With rev-vdW-DF2, we obtain for AlH(acac) adsorbed on Al/Co-terminated CoAl(110) (acac: acetylacetonate) a q_Bader(ads) of 0.72 e, a work function change upon adsorption at one adsorbate per 0.91 nm² of -1.60 eV and a wavenumber of the stiffest harmonic adsorbate mode of 3118 cm⁻¹.
Calculations on the gas-phase dissociation Sn(NMe2)2 → Sn(NMe2) + NMe2 with ωB97M-V//ωB97X-D3(BJ) (remark: not checked against measurements) yield a bond dissociation energy (BDE) at 0 K of 2.52 eV.